Simulation summary

CH₂CHCCH adsorbate on the Si/Ti-terminated Ti₅Si₃(0001) facet by optB88-vdW//rev-vdW-DF2 (remark: the same calculation in rev-vdW-DF2 missed its lab check on binding energies; the program warned about an electronic state) => harmonic free energy of adsorption at 10 Pa (200 °C) -3.08 eV, harmonic free energy of adsorption at 10 Pa (300 °C) -2.78 eV, harmonic free energy of adsorption at 10 Pa (400 °C) -2.48 eV
CpH adsorbed on Al/Ru-terminated RuAl(110) by r²SCAN+rVV10//rev-vdW-DF2 (remark: the same calculation in rev-vdW-DF2 missed its lab check on binding energies; the slab's lower magnetic state isn't used) => harmonic free energy of adsorption at 10 Pa (200 °C) -0.90 eV, harmonic free energy of adsorption at 10 Pa (300 °C) -0.62 eV, harmonic free energy of adsorption at 10 Pa (400 °C) -0.35 eV